According to hybrid DFT (HSE06), tetragonal (P42/nmc) HfO2 with La on 6.25% of the cation sites, Si on 3.12% of the cation sites and compensating vacancies on 1.56% of the O sites (stress-free, one quasi-random Hf29La2SiO63 cell) (remark: the same calculation in r2SCAN+rVV10 missed its lab check; the tetragonal cell is distorted, and is tetragonal only on average; the cell is held, and may deform if free; linear only in small fields; functionals disagree widely) has a tr(ε^S)/3 (static, relative) of 33.2, a smallest principal component of the clamped static dielectric tensor of 22.2, an intermediate principal static dielectric constant at constant strain of 34.0 and a maximum principal value of the clamped static dielectric tensor (constant strain) of 43.4. At the r²SCAN+rVV10 with PBEsol's Born charges and ε∞ level, Ruddlesden-Popper Sr2TiO4 with 2 Sr replaced by Ca per 4 formula units (lowest arrangement found, stress-free, space group Cm, the ideal Ruddlesden-Popper cell's axes a ≤ b, single domain at 0 K and fixed strain) (remark: this method missed its lab check; a very soft mode makes the permittivity uncertain along one axis; its symmetry isn't settled) shows an average static dielectric constant of 57.9, an εs along a of 71.1, a static dielectric constant along b of 82.7 and a static permittivity parallel to the c axis of 19.8. According to DFT (r2SCAN), monoclinic HfO2, space group P21/c, doped with yttrium (6.25% of cation sites) and containing 1.56% compensating oxygen vacancies (clamped to the polar phase's (111) plane at +3% biaxial strain, in its own lowest orientation, one quasi-random Hf30Y2O63 cell) (remark: not checked against measurements) has a tr(ε^S)/3 (static, relative) of 18.8, a static permittivity normal to the film at fixed strain, with its long axis at about 55° to the film's normal, its twofold axis at about 55° to the film's normal and the normal within its obtuse angle of 18.7, an orientationally averaged ε∞ of 4.59, a smallest principal component of the clamped static dielectric tensor of 15.5, an intermediate principal static dielectric constant at constant strain of 19.3 and a maximum principal value of the clamped static dielectric tensor (constant strain) of 21.7. At the DFT (PBEsol) level, Nb/N co-doped SrTiO3 perovskite (1 Nb replacing Ti and 1 N replacing O per 8 f.u.) (lowest arrangement found, stress-free, space group P1, pseudocubic axes a ≤ b ≤ c, single domain at 0 K and fixed strain) (remark: the same calculation in r2SCAN+rVV10 missed its lab check; a very soft mode makes the permittivity uncertain along one axis; the cell is polar, so this may be a frozen ferroelectric's response; omits the quantum motion that keeps real SrTiO3 non-polar) shows an average static dielectric constant of 163, an εs along a of 246, a static dielectric constant along b of 159 and a static permittivity parallel to the c axis of 82.8. At the DFT (PBEsol) level, rutile TiO2 with 2 Al for Ti and 1 O vacancy in 16 formula units (lowest arrangement found, (100) film at +2% biaxial strain, space group P1, the ideal rutile cell's axes, single domain at 0 K and fixed strain) (remark: the same calculation in r2SCAN+rVV10 missed its lab check; the rutile cell can't hold a distortion that may lower it; the cell is polar, so this may be a frozen ferroelectric's response; undoped rutile TiO2 comes out much too soft) shows an average static dielectric constant of 87.6, a zero-frequency dielectric constant for E ⊥ film plane of 76.7, an εs along a of 76.9, a static dielectric constant along b of 95.9 and a static permittivity parallel to the c axis of 90.1. According to DFT (r2SCAN), the polar Pca2₁ phase of ZrO2 with 6.25 cat.% Ge ((111) film at +1% biaxial strain, one quasi-random Zr30Ge2O64 cell) (remark: not checked against measurements) has a tr(ε^S)/3 (static, relative) of 29.3, a low-frequency dielectric constant along the growth direction at constant strain of 30.1, an orientationally averaged ε∞ of 4.96, an εa at fixed strain (static, long axis) of 21.0, an ε22^S (static) of 33.0 and an εcc(0) at fixed strain, c being the polar axis of 34.0. At the DFT-LDA level, monoclinic ZrO2 (P21/c) alloyed with Y and Ta at 6.25% and 6.25% of the metal sites, respectively (clamped to the polar phase's (001) plane at +2% biaxial strain, in its own lowest orientation, one quasi-random Zr28Y2Ta2O64 cell) (remark: not checked against measurements) shows a tr(ε^S)/3 (static, relative) of 19.6, a low-frequency clamped dielectric constant normal to the film, long and twofold axes in-plane of 22.3, an orientationally averaged ε∞ of 5.26, a smallest principal component of the clamped static dielectric tensor of 16.4, an intermediate principal static dielectric constant at constant strain of 20.0 and a maximum principal value of the clamped static dielectric tensor (constant strain) of 22.4. At the r²SCAN+rVV10 level, La-substituted polar orthorhombic ZrO2 with La on 6.25% of cation sites and 1.56% of the O sites vacant to compensate it ((111) film at -1% biaxial strain, one quasi-random Zr30La2O63 cell) (remark: not checked against measurements) shows a tr(ε^S)/3 (static, relative) of 25.5, a low-frequency dielectric constant along the growth direction at constant strain of 26.5, an orientationally averaged ε∞ of 5.01, an εa at fixed strain (static, long axis) of 22.1, an ε22^S (static) of 26.3 and an εcc(0) at fixed strain, c being the polar axis of 28.2. At the DFT-LDA level, Sc-substituted polar orthorhombic Hf0.5Zr0.5O2 with Sc on 6.25% of cation sites and 1.56% of the O sites vacant to compensate it ((001) film at +3% biaxial strain, one quasi-random Hf15Zr15Sc2O63 cell) (remark: not checked against measurements) shows a tr(ε^S)/3 (static, relative) of 25.9, a low-frequency dielectric constant along the growth direction at constant strain of 26.0, an orientationally averaged ε∞ of 5.28, an εa at fixed strain (static, long axis) of 22.0, an ε22^S (static) of 29.6 and an εcc(0) at fixed strain, c being the polar axis of 26.0. At the DFT-LDA level, monoclinic ZrO2, space group P21/c, doped with neodymium (6.25% of cation sites) and containing 1.56% compensating oxygen vacancies (clamped to the polar phase's (111) plane at 0% biaxial strain, in its own lowest orientation, one quasi-random Zr30Nd2O63 cell) (remark: not checked against measurements) shows a tr(ε^S)/3 (static, relative) of 21.5, a static permittivity normal to the film at fixed strain, with its long axis at about 55° to the film's normal, its twofold axis at about 55° to the film's normal and the normal within its obtuse angle of 22.8, an orientationally averaged ε∞ of 5.48, a smallest principal component of the clamped static dielectric tensor of 20.0, an intermediate principal static dielectric constant at constant strain of 21.0 and a maximum principal value of the clamped static dielectric tensor (constant strain) of 23.5. At the hybrid DFT (HSE06) level, yttrium and niobium co-doped tetragonal-phase HfO2 (P42/nmc), at 3.12% and 3.12% of cation sites, respectively (stress-free, one quasi-random Hf30YNbO64 cell) (remark: the same calculation in r2SCAN+rVV10 missed its lab check; functionals disagree widely) shows a tr(ε^S)/3 (static, relative) of 74.2, a smallest principal component of the clamped static dielectric tensor of 18.1, an intermediate principal static dielectric constant at constant strain of 91.4 and a maximum principal value of the clamped static dielectric tensor (constant strain) of 113.1. According to DFT (PBEsol), rutile TiO2 ((101) film strained 50% of the way to the lattice of MoO2, space group P1, the ideal rutile cell's axes, single domain at 0 K and fixed strain) (remark: the same calculation in r2SCAN+rVV10 missed its lab check; undoped rutile TiO2 comes out much too soft) has an average static dielectric constant of 253, a zero-frequency dielectric constant for E ⊥ film plane of 289, an εs along a of 147, a static dielectric constant along b of 168 and a static permittivity parallel to the c axis of 443. At the DFT (PBEsol) level, ZrO2 in the tetragonal P42/nmc phase with 6.25% cerium substitution on the cation sublattice (clamped to the polar phase's (111) plane at -2% biaxial strain, in its own lowest orientation, one quasi-random Zr30Ce2O64 cell) (remark: the same calculation in r2SCAN+rVV10 missed its lab check; functionals disagree widely) shows a tr(ε^S)/3 (static, relative) of 48.5, an out-of-plane static permittivity at fixed strain, fourfold axis about 55° from the film normal of 66.2, a smallest principal component of the clamped static dielectric tensor of 20.8, an intermediate principal static dielectric constant at constant strain of 41.5 and a maximum principal value of the clamped static dielectric tensor (constant strain) of 83.1. According to DFT (PBEsol), rutile TiO2 with 2 Ti replaced by Dy and 1 oxygen vacancy in a supercell of 12 formula units (lowest arrangement found, stress-free, space group P1, the ideal rutile cell's axes a ≤ b, single domain at 0 K and fixed strain) (remark: the same calculation in r2SCAN+rVV10 missed its lab check; the rutile cell is partly reconstructed; the rutile cell can't hold a distortion that may lower it; functionals disagree over twofold along one direction; the cell is polar, so this may be a frozen ferroelectric's response; undoped rutile TiO2 comes out much too soft) has an average static dielectric constant of 45.2, an εs along a of 38.8, a static dielectric constant along b of 42.9 and a static permittivity parallel to the c axis of 53.8. According to DFT (r2SCAN), monoclinic (P21/c) Hf0.5Zr0.5O2 with Lu on 12.5% of the cation sites and Ta on 12.5% of the cation sites (stress-free, one quasi-random Hf12Zr12Lu4Ta4O64 cell) has a tr(ε^S)/3 (static, relative) of 19.4, a smallest principal component of the clamped static dielectric tensor of 15.8, an intermediate principal static dielectric constant at constant strain of 20.2 and a maximum principal value of the clamped static dielectric tensor (constant strain) of 22.2. According to DFT (r2SCAN), Sc-doped m-HfO2 (space group P21/c), 6.25 cat.% Sc, with 1.56% compensating and 1.56% uncompensated vacancies on the O sites (stress-free, one quasi-random Hf30Sc2O62 cell) (remark: not checked against measurements) has a tr(ε^S)/3 (static, relative) of 17.6, an orientationally averaged ε∞ of 4.69, a smallest principal component of the clamped static dielectric tensor of 14.8, an intermediate principal static dielectric constant at constant strain of 18.2 and a maximum principal value of the clamped static dielectric tensor (constant strain) of 19.7. At the DFT (PBEsol) level, monoclinic Hf0.5Zr0.5O2 (P21/c) alloyed with Sc and P at 3.12% and 3.12% of the metal sites, respectively (stress-free, one quasi-random Hf15Zr15ScPO64 cell) shows a tr(ε^S)/3 (static, relative) of 19.5, a smallest principal component of the clamped static dielectric tensor of 16.6, an intermediate principal static dielectric constant at constant strain of 20.4 and a maximum principal value of the clamped static dielectric tensor (constant strain) of 21.7. According to r²SCAN+rVV10 with PBEsol's Born charges and ε∞, a (110)-oriented SrTiO3/CaHfO3 perovskite superlattice (1 and 1 cation planes in turn, stress-free, space group Ccc2, pseudocubic axes a ≤ b, single domain at 0 K and fixed strain) (remark: this method missed its lab check; the cell is polar, so this may be a frozen ferroelectric's response; omits the quantum motion that keeps real SrTiO3 non-polar) has an average static dielectric constant of 33.7, a total (electronic + ionic) out-of-plane dielectric constant of 41.8, an εs along a of 39.4, a static dielectric constant along b of 39.4 and a static permittivity parallel to the c axis of 22.3. At the r²SCAN+rVV10 level, tetragonal (P42/nmc) Hf0.5Zr0.5O2 with Gd on 12.5% of the cation sites and Nb on 12.5% of the cation sites (stress-free, one quasi-random Hf12Zr12Gd4Nb4O64 cell) (remark: this method missed its lab check) shows a tr(ε^S)/3 (static, relative) of 36.6, a smallest principal component of the clamped static dielectric tensor of 22.5, an intermediate principal static dielectric constant at constant strain of 41.5 and a maximum principal value of the clamped static dielectric tensor (constant strain) of 45.7. According to DFT (PBEsol), monoclinic Hf0.5Zr0.5O2, space group P21/c, doped with calcium (6.25% of cation sites) and containing 3.12% compensating oxygen vacancies (clamped to the polar phase's (001) plane at +2% biaxial strain, in its own lowest orientation, one quasi-random Hf15Zr15Ca2O62 cell) (remark: not checked against measurements) has a tr(ε^S)/3 (static, relative) of 18.8, a low-frequency clamped dielectric constant normal to the film, long and twofold axes in-plane of 21.0, an orientationally averaged ε∞ of 4.96, a smallest principal component of the clamped static dielectric tensor of 16.1, an intermediate principal static dielectric constant at constant strain of 19.3 and a maximum principal value of the clamped static dielectric tensor (constant strain) of 21.1. According to DFT (r2SCAN), tetragonal (P42/nmc) ZrO2 with Y on 12.5% of the cation sites and compensating vacancies on 3.12% of the O sites, with the dopants clustered on neighbouring sites (stress-free, Zr28Y4O62 cell) (remark: the same calculation in r2SCAN+rVV10 missed its lab check) has a tr(ε^S)/3 (static, relative) of 54.9, a smallest principal component of the clamped static dielectric tensor of 21.2, an intermediate principal static dielectric constant at constant strain of 61.9 and a maximum principal value of the clamped static dielectric tensor (constant strain) of 81.5. According to r²SCAN+rVV10, ZrO2:Gd,Ga (P21/c monoclinic), Gd on 3.12% and Ga on 3.12% of cation sites, compensating vacancies on 1.56% of O sites (stress-free, one quasi-random Zr30GdGaO63 cell) has a tr(ε^S)/3 (static, relative) of 19.8, a smallest principal component of the clamped static dielectric tensor of 16.9, an intermediate principal static dielectric constant at constant strain of 20.7 and a maximum principal value of the clamped static dielectric tensor (constant strain) of 21.8. According to DFT-LDA, polar orthorhombic (space group No. 29) HfO2 co-substituted with Y (6.25% of cation sites) and Ti (3.12% of cation sites) plus compensating O-site vacancies (1.56% of O sites) (stress-free, one quasi-random Hf29Y2TiO63 cell) has a tr(ε^S)/3 (static, relative) of 22.1, an εa at fixed strain (static, long axis) of 19.3, an ε22^S (static) of 23.5 and an εcc(0) at fixed strain, c being the polar axis of 23.4. At the DFT (PBEsol) level, Pb-doped tetragonal (P42/nmc) Hf0.5Zr0.5O2 with Pb on 6.25% of cation sites and compensating vacancies on 3.12% of O sites (stress-free, one quasi-random Hf15Zr15Pb2O62 cell) (remark: the same calculation in r2SCAN+rVV10 missed its lab check; the tetragonal cell is distorted, and is tetragonal only on average) shows a tr(ε^S)/3 (static, relative) of 29.7, a smallest principal component of the clamped static dielectric tensor of 26.5, an intermediate principal static dielectric constant at constant strain of 29.3 and a maximum principal value of the clamped static dielectric tensor (constant strain) of 33.2. At the DFT-LDA level, perovskite SrTiO3 with 1 Sc_Ti and 1 Nb_Ti substitutions in 4 formula units (lowest arrangement found, stress-free, space group P1, pseudocubic axes a ≤ b ≤ c, single domain at 0 K and fixed strain) (remark: the same calculation in r2SCAN+rVV10 missed its lab check; functionals disagree on how polar it is; the cell is polar, so this may be a frozen ferroelectric's response; omits the quantum motion that keeps real SrTiO3 non-polar) shows an average static dielectric constant of 295, an εs along a of 319, a static dielectric constant along b of 456 and a static permittivity parallel to the c axis of 111. According to r²SCAN+rVV10, monoclinic (P21/c) HfO2 with La on 6.25% of the cation sites, Y on 6.25% of the cation sites and compensating vacancies on 3.12% of the O sites (stress-free, one quasi-random Hf28La2Y2O62 cell) has a tr(ε^S)/3 (static, relative) of 18.5, a smallest principal component of the clamped static dielectric tensor of 15.8, an intermediate principal static dielectric constant at constant strain of 19.3 and a maximum principal value of the clamped static dielectric tensor (constant strain) of 20.4. According to DFT (PBEsol), Hf0.5Zr0.5O2 in the tetragonal P42/nmc structure with V replacing 6.25% of the cations and N replacing 3.12% of the anions (stress-free, one quasi-random Hf15Zr15V2O62N2 cell) (remark: the same calculation in r2SCAN+rVV10 missed its lab check; the tetragonal cell is distorted, and is tetragonal only on average; the cell is held, and may deform if free) has a tr(ε^S)/3 (static, relative) of 60.2, a smallest principal component of the clamped static dielectric tensor of 21.3, an intermediate principal static dielectric constant at constant strain of 66.5 and a maximum principal value of the clamped static dielectric tensor (constant strain) of 92.7. According to DFT (r2SCAN), Hf0.5Zr0.5O2:Al,Ge (P21/c monoclinic), Al on 6.25% and Ge on 3.12% of cation sites, compensating vacancies on 1.56% of O sites (stress-free, one quasi-random Zr15Hf14Al2GeO63 cell) has a tr(ε^S)/3 (static, relative) of 18.8, a smallest principal component of the clamped static dielectric tensor of 16.3, an intermediate principal static dielectric constant at constant strain of 19.2 and a maximum principal value of the clamped static dielectric tensor (constant strain) of 21.0. According to DFT-LDA, P21/c-ZrO2 (clamped to the polar phase's (001) plane at +3% biaxial strain, in its own lowest orientation) (remark: not checked against measurements) has a tr(ε^S)/3 (static, relative) of 19.7, a low-frequency clamped dielectric constant normal to the film, long and twofold axes in-plane of 22.0, an orientationally averaged ε∞ of 5.27, a smallest principal component of the clamped static dielectric tensor of 16.7, an intermediate principal static dielectric constant at constant strain of 20.5 and a maximum principal value of the clamped static dielectric tensor (constant strain) of 22.0. According to DFT-LDA, Ni-substituted polar orthorhombic HfO2 with Ni on 3.12% of cation sites and 1.56% of the O sites vacant to compensate it (stress-free, one quasi-random Hf31NiO63 cell) has a tr(ε^S)/3 (static, relative) of 20.7, an εa at fixed strain (static, long axis) of 18.8, an ε22^S (static) of 22.6 and an εcc(0) at fixed strain, c being the polar axis of 20.8. At the DFT (PBEsol) level, Sc-substituted polar orthorhombic HfO2 with Sc on 6.25% of cation sites and 1.56% of the O sites vacant to compensate it ((001) film at -3% biaxial strain, one quasi-random Hf30Sc2O63 cell) (remark: not checked against measurements) shows a tr(ε^S)/3 (static, relative) of 20.3, a low-frequency dielectric constant along the growth direction at constant strain of 21.9, an orientationally averaged ε∞ of 5.13, an εa at fixed strain (static, long axis) of 17.9, an ε22^S (static) of 21.0 and an εcc(0) at fixed strain, c being the polar axis of 21.9. At the DFT (PBEsol) level, aluminum and tantalum co-doped tetragonal-phase HfO2 (P42/nmc), at 3.12% and 3.12% of cation sites, respectively (stress-free, one quasi-random Hf30AlTaO64 cell) (remark: the same calculation in r2SCAN+rVV10 missed its lab check; the tetragonal cell is distorted, and is tetragonal only on average; the cell is held, and may deform if free; functionals disagree widely) shows a tr(ε^S)/3 (static, relative) of 29.5, a smallest principal component of the clamped static dielectric tensor of 18.5, an intermediate principal static dielectric constant at constant strain of 24.4 and a maximum principal value of the clamped static dielectric tensor (constant strain) of 45.7.